monoclinic HfO$_{2}$ (P2$_{1}$/c), niobium dopant on a hafnium site paired with a fluorine interstitial defect, charge +1, spin 1/2, about C1 symmetry, nucleus: O with 3 Hf at 2.06 to 2.15 Å and 1 O at 2.23 Å, 2.23 Å from the atom with the most spin; HSE06; Fermi contact hyperfine coupling a$_{iso}$ of ¹⁷O -50.5 MHz; ¹⁷O dipolar hyperfine coupling T (A∥ = a$_{iso}$ + 2T) -31.7 MHz; oxygen-17 quadrupole coupling constant (QCC) -2.55 MHz; asymmetry parameter of the electric-field-gradient (EFG) tensor 0.76; Voronoi spin population of the atom 0.186 electrons; net s-electron spin within the atom's projector augmented-wave sphere 0.007 electrons
β-Ga$_{2}$O$_{3}$ (C2/m), beryllium dopant on a gallium site paired with an iron dopant on a gallium site, charge -1, spin 5/2, on the Ga site with 4 O at a mean 1.84 Å and the Ga site with 6 O at a mean 2.00 Å, about C1 symmetry, nucleus: O with 3 Ga at 1.87 to 2.08 Å and 1 Fe at 2.13 Å, 2.13 Å from the atom with the most spin; DD-PBE0 on HSE06 geometries; Fermi contact hyperfine coupling a$_{iso}$ of ¹⁷O -9.30 MHz; ¹⁷O dipolar hyperfine coupling T (A∥ = a$_{iso}$ + 2T) -2.49 MHz; oxygen-17 quadrupole coupling constant (QCC) -3.00 MHz; Voronoi spin population of the atom 0.066 electrons
alpha-Al$_{2}$O$_{3}$, fluorine dopant on an oxygen site paired with a germanium dopant on an aluminum site, charge +1, spin 1/2, about C1 symmetry, nucleus: O with 3 Al at 1.85 to 1.98 Å and 1 Ge at 2.13 Å, 2.13 Å from the atom with the most spin; HSE06 (remark: this charge is never the stable one); Fermi contact hyperfine coupling a$_{iso}$ of ¹⁷O -71.1 MHz; ¹⁷O dipolar hyperfine coupling T (A∥ = a$_{iso}$ + 2T) -14.6 MHz; oxygen-17 quadrupole coupling constant (QCC) 2.48 MHz; asymmetry parameter of the electric-field-gradient (EFG) tensor 0.34; Voronoi spin population of the atom 0.088 electrons; net s-electron spin within the atom's projector augmented-wave sphere 0.008 electrons
monoclinic ZrO$_{2}$ (P2$_{1}$/c), cobalt dopant on a zirconium site, charge +2, spin 5/2, about C1 symmetry, nucleus: O with 1 Co at 2.08 Å and 3 Zr at 2.11 to 2.23 Å, 2.08 Å from the atom with the most spin; r2SCAN on HSE06 geometries (remark: a lower, rearranged state exists; the ground state is unsure; in a test radical the isotropic part was over 25% off the all-electron value); Fermi contact hyperfine coupling a$_{iso}$ of ¹⁷O -13.5 MHz; ¹⁷O dipolar hyperfine coupling T (A∥ = a$_{iso}$ + 2T) -3.61 MHz
quartz (SiO$_{2}$) (P3$_{2}$21), sulfur dopant on an oxygen site paired with a hydrogen interstitial defect, charge 0, spin 1/2, about C1 symmetry, nucleus: O with 2 Si at 1.61 Å, 2.45 Å from the atom with the most spin; HSE06 (remark: this charge is never the stable one); Fermi contact hyperfine coupling a$_{iso}$ of ¹⁷O -5.20 MHz; ¹⁷O dipolar hyperfine coupling T (A∥ = a$_{iso}$ + 2T) -2.34 MHz; oxygen-17 quadrupole coupling constant (QCC) -5.62 MHz; asymmetry parameter of the electric-field-gradient (EFG) tensor 0.19; Voronoi spin population of the atom 0.012 electrons; net s-electron spin within the atom's projector augmented-wave sphere 0.001 electrons